Computed values

We ran r²SCAN+rVV10 on BaAgCmSe3 (space group Cmcm, No. 63) and found that its net magnetic moment is 0.00 μB per formula unit.
We ran DFT-r2SCAN on Ca2Pd3PtSb4 (space group P-4m2) and found that its unscreened Drude plasma energy is 4.16 eV, its minimum unscreened plasma energy over polarizations is 3.42 eV, its energy of the lowest plasmon mode is 13.72 eV, its −ε′/ε″ (633 nm) is 0.80, its solar absorptance of an opaque sample is 39 % and its visible light transmittance of a 10 nm film is 53 %.
We ran DFT-HSE06 on NaVMoO6 (space group Cm, No. 8) and found that its calculated bandgap is 4.25 eV.
We ran DFT-HSE06 on Tl6CdF8 (space group R-3, No. 148) and found that its calculated lowest direct bandgap is 4.11 eV, its calculated band-gap energy (incl. SOC) is 3.92 eV and its calculated direct gap Eg,dir with spin-orbit coupling included is 3.94 eV.